Relaxed structures from a DFT study of the etch step (*Si)GeCl3 → *SiCl + GeCl2(g) (GeCl2 leaving; once the site has reacted with 2 Cl2) on Si0.5Ge0.5(100)-(2×1), with one Cl on each dimer atom

They can include metastable forms, forms that only their symmetry keeps from distorting, and reference structures, such as a clean host or a free molecule. Many lattices were held, and may come from another functional. Learned potentials proposed many of the starting structures, and made any amorphous part.

A slab (12 Cl, 28 Ge, 16 H and 28 Si atoms), relaxed in r2SCAN+rVV10 with the first 32 atoms held:
84
Lattice="11.0667 0 0 0 11.0667 0 0 0 27.5" pbc="T T F"
H 3.596 0.844 6.008
H 9.13 0.837 6.005
H 4.705 1.918 6.013
H 10.255 1.961 6.027
H 0.814 3.578 6.035
H 6.37 3.603 6.013
H 1.926 4.693 6.019
H 7.489 4.716 6.039
H 9.122 6.337 6.039
H 3.593 6.367 6
H 4.722 7.495 6.027
H 10.248 7.492 6.04
H 0.82 9.111 6.042
H 6.348 9.117 6.04
H 1.931 10.231 6.012
H 7.464 10.232 6.009
Ge 2.767 0 6.954
Ge 8.3 0 6.954
Si 0 2.767 6.954
Ge 5.533 2.767 6.954
Ge 2.767 5.533 6.954
Si 8.3 5.533 6.954
Si 0 8.3 6.954
Si 5.533 8.3 6.954
Si 1.383 1.383 8.337
Ge 6.917 1.383 8.337
Si 4.15 4.15 8.337
Ge 9.683 4.15 8.337
Si 1.383 6.917 8.337
Si 6.917 6.917 8.337
Ge 4.15 9.683 8.337
Ge 9.683 9.683 8.337
Si 2.749 2.744 9.677
Si 0.042 5.52 9.685
Ge 5.534 5.55 9.719
Ge 2.748 8.294 9.737
Si 8.258 8.304 9.673
Si 5.534 11.055 9.724
Ge 0.011 0.049 9.771
Ge 8.324 2.749 9.786
Si 1.347 4.074 11.038
Ge 9.651 6.905 10.991
Ge 4.089 1.299 11.099
Si 6.935 4.185 11.063
Si 1.437 9.731 11.09
Ge 6.925 9.692 11.14
Si 9.706 1.402 11.225
Ge 4.179 6.971 11.208
Ge 11.023 8.4 12.345
Ge 5.528 2.797 12.36
Ge 2.725 5.43 12.436
Si 8.277 5.554 12.394
Si 0.035 2.768 12.544
Ge 8.329 0.01 12.647
Si 5.598 8.349 12.633
Si 2.799 10.899 12.59
Ge 1.169 6.797 13.672
Si 1.42 1.309 13.812
Ge 6.845 1.497 13.946
Ge 4.176 4.145 13.88
Ge 9.645 4.223 13.869
Si 6.982 6.883 13.862
Si 9.771 9.64 13.947
Si 4.391 9.711 14.171
Cl 2.699 7.913 14.874
Ge 3.195 2.288 15.102
Si 5.954 5.165 15.084
Ge 8.831 7.773 15.139
Si 5.014 0.674 15.221
Ge 7.699 3.454 15.159
Si 10.546 6.02 15.161
Si 0.09 11.05 15.22
Cl 5.249 8.706 15.977
Cl 9.849 1.157 16.268
Cl 1.246 10.16 16.648
Cl 5.379 5.534 17.006
Cl 0.117 5.573 17.033
Cl 2.545 2.795 17.102
Cl 5.617 0.666 17.178
Cl 8.424 8.272 17.209
Cl 8.073 3.439 17.304
Cl 2.749 7.289 18.569
Ge 4.464 8.603 19.002
Cl 3.329 10.412 19.523

A slab (10 Cl, 27 Ge, 16 H and 28 Si atoms), relaxed in r2SCAN+rVV10 with the first 32 atoms held:
81
Lattice="11.0667 0 0 0 11.0667 0 0 0 27.5" pbc="T T F"
H 3.596 0.844 6.008
H 9.13 0.837 6.005
H 4.705 1.918 6.013
H 10.255 1.961 6.027
H 0.814 3.578 6.035
H 6.37 3.603 6.013
H 1.926 4.693 6.019
H 7.489 4.716 6.039
H 9.122 6.337 6.039
H 3.593 6.367 6
H 4.722 7.495 6.027
H 10.248 7.492 6.04
H 0.82 9.111 6.042
H 6.348 9.117 6.04
H 1.931 10.231 6.012
H 7.464 10.232 6.009
Ge 2.767 0 6.954
Ge 8.3 0 6.954
Si 0 2.767 6.954
Ge 5.533 2.767 6.954
Ge 2.767 5.533 6.954
Si 8.3 5.533 6.954
Si 0 8.3 6.954
Si 5.533 8.3 6.954
Si 1.383 1.383 8.337
Ge 6.917 1.383 8.337
Si 4.15 4.15 8.337
Ge 9.683 4.15 8.337
Si 1.383 6.917 8.337
Si 6.917 6.917 8.337
Ge 4.15 9.683 8.337
Ge 9.683 9.683 8.337
Si 2.725 2.79 9.657
Si 0.044 5.523 9.71
Ge 5.514 5.543 9.721
Ge 2.737 8.289 9.733
Si 8.326 8.269 9.694
Si 5.54 11.059 9.698
Ge 11.061 0.039 9.772
Ge 8.322 2.753 9.785
Ge 4.109 1.385 11.005
Si 1.331 4.083 11.084
Si 6.92 4.18 11.059
Ge 9.752 6.921 11.113
Si 1.39 9.689 11.089
Ge 6.956 9.681 11.065
Si 9.708 1.411 11.223
Ge 4.113 6.926 11.213
Ge 5.518 2.797 12.384
Si 8.254 5.552 12.38
Si 2.732 11.054 12.383
Si 5.586 8.352 12.486
Ge 8.322 0.001 12.593
Si 0.01 2.764 12.594
Ge 2.674 5.416 12.554
Ge 0.151 8.328 12.599
Si 4.263 9.853 13.696
Si 1.422 1.285 13.849
Si 6.906 6.896 13.778
Ge 6.828 1.438 13.932
Ge 9.519 4.165 13.892
Si 9.738 9.658 13.913
Ge 4.158 4.102 13.951
Ge 1.188 6.541 14.153
Cl 3.377 8.519 14.989
Si 5.026 0.473 15.109
Ge 3.255 2.168 15.142
Si 5.938 5.205 15.082
Ge 8.681 7.85 15.075
Ge 7.577 3.385 15.171
Si 0.036 11.022 15.227
Si 10.223 5.971 15.252
Cl 2.353 5.98 16.018
Cl 10.001 1.317 16.285
Cl 0.972 9.876 16.638
Cl 5.579 5.835 16.99
Cl 5.409 10.871 16.998
Cl 8.146 8.475 17.08
Cl 2.681 2.533 17.195
Cl 10.359 5.462 17.218
Cl 7.634 3.036 17.319

A slab (10 Cl, 27 Ge, 16 H and 28 Si atoms), relaxed in r2SCAN+rVV10 with the first 32 atoms held:
81
Lattice="11.0667 0 0 0 11.0667 0 0 0 27.5" pbc="T T F"
H 3.596 0.844 6.008
H 9.13 0.837 6.006
H 4.704 1.918 6.013
H 10.255 1.961 6.027
H 0.814 3.578 6.035
H 6.37 3.603 6.013
H 1.926 4.693 6.019
H 7.489 4.716 6.039
H 9.122 6.337 6.039
H 3.593 6.368 6
H 4.722 7.494 6.027
H 10.248 7.492 6.04
H 0.82 9.111 6.042
H 6.348 9.117 6.04
H 1.931 10.231 6.012
H 7.464 10.232 6.009
Ge 2.767 0 6.954
Ge 8.3 0 6.954
Si 0 2.767 6.954
Ge 5.533 2.767 6.954
Ge 2.767 5.533 6.954
Si 8.3 5.533 6.954
Si 0 8.3 6.954
Si 5.533 8.3 6.954
Si 1.383 1.383 8.337
Ge 6.917 1.383 8.337
Si 4.15 4.15 8.337
Ge 9.683 4.15 8.337
Si 1.383 6.917 8.337
Si 6.917 6.917 8.337
Ge 4.15 9.683 8.337
Ge 9.683 9.683 8.337
Si 2.724 2.79 9.658
Si 0.043 5.523 9.709
Ge 5.513 5.544 9.721
Ge 2.738 8.289 9.733
Si 8.326 8.27 9.693
Si 5.539 11.059 9.697
Ge 11.059 0.04 9.772
Ge 8.321 2.754 9.784
Ge 4.109 1.383 11.007
Si 1.332 4.086 11.085
Si 6.919 4.18 11.059
Ge 9.752 6.921 11.111
Si 1.388 9.688 11.087
Ge 6.957 9.682 11.061
Si 9.706 1.413 11.222
Ge 4.112 6.926 11.214
Ge 5.518 2.797 12.386
Si 8.254 5.552 12.378
Si 2.727 11.053 12.384
Si 5.588 8.354 12.48
Ge 8.317 0.002 12.59
Si 0.01 2.767 12.591
Ge 2.675 5.417 12.559
Ge 0.152 8.327 12.597
Si 4.267 9.856 13.693
Si 1.416 1.288 13.847
Si 6.904 6.897 13.774
Ge 6.826 1.438 13.935
Ge 9.522 4.167 13.89
Si 9.735 9.659 13.905
Ge 4.158 4.101 13.952
Ge 1.186 6.54 14.154
Cl 3.41 8.501 14.983
Si 5.021 0.478 15.112
Ge 3.247 2.17 15.142
Si 5.939 5.205 15.08
Ge 8.678 7.852 15.072
Ge 7.581 3.386 15.169
Si 0.031 11.02 15.221
Si 10.219 5.973 15.251
Cl 2.342 5.993 16.025
Cl 9.99 1.298 16.294
Cl 0.985 9.864 16.613
Cl 5.576 5.832 16.987
Cl 5.401 10.878 17.001
Cl 8.137 8.48 17.074
Cl 2.663 2.541 17.192
Cl 10.356 5.469 17.218
Cl 7.637 3.041 17.317

A slab (10 Cl, 27 Ge, 16 H and 28 Si atoms), relaxed in r2SCAN+rVV10 with the first 32 atoms held:
81
Lattice="11.0667 0 0 0 11.0667 0 0 0 27.5" pbc="T T F"
H 3.596 0.844 6.008
H 9.13 0.837 6.005
H 4.705 1.918 6.013
H 10.255 1.961 6.027
H 0.814 3.578 6.035
H 6.37 3.603 6.013
H 1.926 4.693 6.019
H 7.489 4.716 6.039
H 9.122 6.337 6.039
H 3.593 6.367 6
H 4.722 7.495 6.027
H 10.248 7.492 6.04
H 0.82 9.111 6.042
H 6.348 9.117 6.04
H 1.931 10.231 6.012
H 7.464 10.232 6.009
Ge 2.767 0 6.954
Ge 8.3 0 6.954
Si 0 2.767 6.954
Ge 5.533 2.767 6.954
Ge 2.767 5.533 6.954
Si 8.3 5.533 6.954
Si 0 8.3 6.954
Si 5.533 8.3 6.954
Si 1.383 1.383 8.337
Ge 6.917 1.383 8.337
Si 4.15 4.15 8.337
Ge 9.683 4.15 8.337
Si 1.383 6.917 8.337
Si 6.917 6.917 8.337
Ge 4.15 9.683 8.337
Ge 9.683 9.683 8.337
Si 2.751 2.737 9.68
Si 0.041 5.521 9.684
Ge 5.531 5.552 9.72
Ge 2.746 8.296 9.735
Si 8.261 8.303 9.669
Si 5.536 11.056 9.725
Ge 0.013 0.049 9.775
Ge 8.324 2.749 9.785
Si 1.346 4.071 11.031
Ge 9.65 6.907 10.991
Ge 4.093 1.292 11.113
Si 6.933 4.185 11.06
Si 1.436 9.726 11.097
Ge 6.938 9.698 11.131
Si 9.706 1.403 11.226
Ge 4.173 6.976 11.208
Ge 5.531 2.801 12.367
Ge 2.709 5.435 12.425
Si 8.273 5.555 12.392
Ge 11.022 8.395 12.35
Si 0.029 2.774 12.542
Si 5.604 8.363 12.611
Si 2.79 10.891 12.612
Ge 8.334 0.016 12.656
Ge 1.135 6.766 13.673
Si 1.416 1.321 13.814
Si 6.973 6.893 13.847
Ge 4.169 4.163 13.868
Ge 9.626 4.215 13.875
Ge 6.866 1.524 13.96
Si 9.778 9.641 13.954
Si 4.459 9.766 14.155
Cl 2.595 7.808 14.936
Ge 3.196 2.307 15.09
Si 5.936 5.191 15.081
Ge 8.817 7.777 15.132
Si 5.035 0.717 15.219
Ge 7.685 3.48 15.168
Si 10.515 6.01 15.151
Si 0.092 11.064 15.226
Cl 5.137 8.732 15.92
Cl 9.844 1.156 16.283
Cl 1.295 10.209 16.644
Cl 0.135 5.614 17.026
Cl 5.357 5.587 16.999
Cl 2.533 2.823 17.088
Cl 5.547 0.642 17.2
Cl 8.369 8.28 17.191
Cl 8.056 3.453 17.314
